Computed values

crystal; space group; functional; result
La3SbO3; C2/m; r2SCANh; "electronic contribution to the dielectric constant 7.38; lowest optical phonon frequency ω_opt(Γ) 48 cm-1; wavenumber of the highest vibrational mode at the Brillouin zone center with TO–LO splitting 530 cm-1"
zinc indium telluride (ZnIn2Te4); I-4; r2SCAN meta-GGA; electronic contribution to the dielectric constant 8.73
Mg2Ge3O8; P4332; r2SCAN meta-GGA; "electronic contribution to the dielectric constant 3.23; lowest optical phonon frequency ω_opt(Γ) 120 cm-1; wavenumber of the highest vibrational mode at the Brillouin zone center with TO–LO splitting 798 cm-1"
KInO2; R-3m; r2SCANh; "electronic contribution to the dielectric constant 3.46; lowest optical phonon frequency ω_opt(Γ) 117 cm-1; wavenumber of the highest vibrational mode at the Brillouin zone center with TO–LO splitting 536 cm-1"